First-principles data

HCOOH adsorbed on the (10-15) surface of Ru precovered with 1.2 chd per nm², 1.69 nm² cell, chd: 1,3-cyclohexadiene by rev-vdW-DF2 → shortest bond from adsorbate O to surface Ru 2.00 Å, shortest bond from adsorbate C to surface Ru 2.12 Å, longest O-C bond length within the adsorbate 1.44 Å, C-H bond length within the adsorbate 1.10 Å, O-H bond length within the adsorbate 0.99 Å
Cl replacing O in the TiN(001) / a-Ta2O5 / TiN(001) stack with 5.2 O atoms per nm² in excess, 2.2 Å from the terminating plane of the electrode at interface 1, local bonding 1 Ta + 1 Ti, density per area 8.6×10¹³ cm⁻² by LAK (remark: one site in one model; not checked against measurements) → formation energy at the electrode's Fermi level (against Cl2 molecules and O2 molecules) 3.03 eV
TiCl2(ads) → TiCl(ads) + Cl(ads) on Ti5Si3(0001) with mixed Si/Ti termination by harmonic transition-state theory on optB88-vdW//rev-vdW-DF2 (remark: the same calculation in rev-vdW-DF2 missed its lab check on barriers; the program warned about an electronic state) → log10 of the forward rate constant in s⁻¹ (200 °C) 9.1, log10 of the forward rate constant in s⁻¹ (300 °C) 9.7, log10 of the forward rate constant in s⁻¹ (400 °C) 10.2, log10 of the backward rate constant in s⁻¹ (300 °C, per site at unit coverages) 6.1
Ge(100)-(2×1), with one H on each dimer atom, band of the bend of GeH bonded to three Ge (10 modes per cell) at the reacting site before the step Ge-H* + Hf(NEtMe)4 → Ge-Hf(NEtMe)3* + HNEtMe, 1.3 nm² cell by r²SCAN+rVV10 (remark: not checked against measurements) → infrared intensity (per cell, field normal to the surface) 1.4 km/mol
2H-WSe2, Ta_W–Cl_Se, 2H polytype, at the measured lattice, charge 0, atom: Cl with 2 W at 2.47 Å and 1 Ta at 2.50 Å, part of the defect by r2SCAN → Bader charge of Cl (ground state) -0.59 e
reaction of the MoO3 model cluster MoO2(OH)-OMoO2OH with two molecules of HF in water that breaks the Mo–O bond, 3 more waters included explicitly, 1 mol dm⁻³ etchant with its components already associated, metal first takes up the new ligand by r²SCAN-D4/SMD//B3LYP-D4 (remark: this method missed its lab check; a lower path may exist; the metal has fewer neighbors than in many solids, so may react far more easily than its film; the metal may hold too few waters; ωB97M-V's barriers on metals are below measured ones; forms with a further bridge, which can be much lower, were left out) → Gibbs energy barrier at 25 °C (largest rise from the reactants or any minimum reached first) 29.0 kJ/mol, log10 of the Eyring rate per bond in s⁻¹ (25 °C, 1 mol/L of preassociated etchant) 7.7
bromellite (BeO), F_O, μ_tot(q = -2) = 1 μB, μ_tot(q = -3) = 0 μB, q = -3 in a metastable atomic configuration by DD-r²SCAN (remark: one charge is never the lowest (negative U); such values missed their lab check) → vertical photoionization energy (electron release from charge -3) 3.24 eV, vertical emission energy if radiative (hole capture at charge -3) 8.47 eV
Ga2O3 in the amorphous state, Ga atom (bonded to 5 O and 1 H; to 4 O without the defect; 1.80 Å from the defect) at interstitial H (charge -1; as H on metal; nearest metals Ga at 1.7 Å, Ga at 1.8 Å, Ga at 2.6 Å, Ga at 2.9 Å and Ga at 3.2 Å) by r2SCAN (remark: such values missed their lab check; a learned potential made the glass; usually not the lowest form at this charge) → quadrupole coupling C_Q of ⁷¹Ga -11.3 MHz, field-gradient asymmetry η 0.82
α-cristobalite SiO2(101) with 4.9 single silanols per nm², reaction O-H* + GeH4 → O-GeH3* + H2 (first ligand exchange), 1.63 nm² cell by HSE06-D3(BJ)//r²SCAN+rVV10 with a ωB97M-V cluster correction (remark: r2SCAN+rVV10 missed its lab check on barriers) → activation barrier (from the adsorbed state) 2.15 eV, transition-state energy (relative to the separated reactants) 1.89 eV, reverse barrier (from the adsorbed products) 2.22 eV, overall barrier (largest rise from any state to a later one, desorption included) 2.15 eV
adsorbate-free β-Si3N4(0001), C atom (in CHF; bonded to H and F, and to N of the surface) of reacted CHF3 (split into CHF (on N) and 2 × F (on Si)), surface coverage 0.67 nm⁻² by r²SCAN+rVV10 (remark: the surface is metastable, as it has a lower form; other products may be lower) → bond length C-H 1.09 Å, bond length C-F 1.31 Å, bond length C-N (to the surface) 1.27 Å, height above the adsorbate-free surface's top heavy atom 0.9 Å
ZrB2 [P6/mmm], Os migration by the vacancy mechanism, on Zr's site, paired with a vacancy of Zr by PBEsol on r²SCAN geometries (remark: not checked against measurements; activation energies built on it missed their lab check) → migration barrier (within the (001) plane) 5.45 eV, upper bound on the migration barrier (in all three dimensions) 8.00 eV, top of the highest hop in which the guest moves (above the lowest guest-vacancy pair) 4.84 eV
F loss from WF6* to give WF5* and F* on the Si-terminated (112) facet of tetragonal-phase WSi2 already carrying 7.2 H adatoms per nm², 1.24 nm² of surface per periodic cell by r²SCAN+rVV10//rev-vdW-DF2 (remark: the same calculation in rev-vdW-DF2 missed its lab check on clean surfaces' barriers; the layer rearranges into a higher form than its reference, and a lower one may exist; only an estimate, as no saddle converged; the clean surface's value is doubtful; it binds differently on the clean surface) → energy of the transition state less that on the clean surface, both relative to the gas 0.86 eV
hexagonal La2O3 [P-3m1], Y on La's site next to Y on La's site, charge -1, spin 1/2, about C1 symmetry, nucleus: Y with 7 O at 2.22 to 2.95 Å, part of the defect, 5.26 Å from the atom with the most spin by r²SCAN on HSE06 geometries (remark: the defect's images may have set the spin's place; the isotropic part lacks core polarization) → isotropic ⁸⁹Y hyperfine coupling a 3.33 MHz, axial ⁸⁹Y hyperfine coupling b (A∥ = a + 2b) -0.53 MHz
c-In2O3, F_i–Mg_In, charge -1, spin 1/2, on the In site with 6 O at a mean 2.18 Å, about C1 symmetry, nucleus: Mg with 6 O at 2.01 to 2.20 Å, part of the defect, 2.01 Å from the atom with the most spin by HSE06 (remark: a lower, rearranged state exists) → quadrupole coupling eQVzz/h of ²⁵Mg -7.81 MHz, field-gradient asymmetry η 0.71, net spin on the atom (in its Voronoi cell) -0.004 electrons, net s spin on the atom (in its PAW sphere) -0.001 electrons, net p spin on the atom (in its PAW sphere) -0.002 electrons
bare Co(0001), ordered monolayer of the sulfonic acid C10H5F17O3S (R-SO3H → RSO3* + ½ H2, R = 1H,1H,2H,2H-perfluorodecyl), 2.72 molecules per nm², 1 per cell by rev-vdW-DF2 → number of gauche bonds in the tails 0 per cell, mean number of bonds to the surface 3 per molecule, mean bond length from the molecule's O to the surface's Co 2.11 Å
a bilayer of GaSe-type Ga2SSe (Se-Ga-Ga-S from the bottom) on GaSe-type Ga2SSe (S-Ga-Ga-Se from the bottom) sliding from AbbA BaaB to AbbA CbbC stacking, sites lettered from the bottom, anions in capitals by LDA (remark: not checked against measurements; the LDA lacks long-range dispersion) → interlayer binding energy (in AbbA BaaB stacking) 8.94 meV/Å²